Simulation summary

r²SCAN+U gives Ba₆Ni₅O₁₆ (#8) (remark: the magnetic order is undecided) a maximum on-site magnetic moment of 1.97 Bohr magnetons, a saturation magnetization of 0.12 T and an energy of the lowest non-ferromagnetic order relative to the ferromagnetic state of 0.0 meV per magnetic atom. r2SCAN gives Ni3Be (Pm-3m) a maximum on-site magnetic moment of 0.53 Bohr magnetons, a saturation magnetization of 0.42 T, an abs(P(EF)) of 56 % and an energy of the lowest non-ferromagnetic order relative to the ferromagnetic state of 43 meV per magnetic atom. r²SCAN+U gives NiMnRh₂O₆ (#146) a maximum on-site magnetic moment of 3.00 Bohr magnetons, a saturation magnetization of 0.12 T and an energy of the lowest non-ferromagnetic order relative to the ferromagnetic state of -3 meV per magnetic atom. r²SCAN+U predicts that vanadium dioxide (#12) has a maximum on-site magnetic moment of 0.99 Bohr magnetons, a saturation magnetization of 0.40 T, an abs(P(EF)) of 100 % and an energy of the lowest non-ferromagnetic order relative to the ferromagnetic state of 40 meV per magnetic atom. r2SCAN predicts that ThFe₂P₂ (#139) has a maximum on-site magnetic moment of 0.90 Bohr magnetons, a saturation magnetization of 0.00 T, an abs(P(EF)) of 0.0 % and an energy of the lowest non-ferromagnetic order relative to the ferromagnetic state of -154 meV per magnetic atom. r2SCAN predicts that Cu3Fe5S8 (Pmc21) has a maximum on-site magnetic moment of 3.38 Bohr magnetons, a saturation magnetization of 0.00 T and an energy of the lowest non-ferromagnetic order relative to the ferromagnetic state of -385 meV per magnetic atom. r2SCAN gives AgV₃S₆ (#2) (remark: the magnetic order is undecided) a maximum on-site magnetic moment of 1.36 Bohr magnetons, a saturation magnetization of 0.24 T, an abs(P(EF)) of 100 % and an energy of the lowest non-ferromagnetic order relative to the ferromagnetic state of 1 meV per magnetic atom. r2SCAN gives Y₂Co₂Ga (#71) a maximum on-site magnetic moment of 1.53 Bohr magnetons, a saturation magnetization of 0.29 T, an abs(P(EF)) of 21 % and an energy of the lowest non-ferromagnetic order relative to the ferromagnetic state of 53 meV per magnetic atom.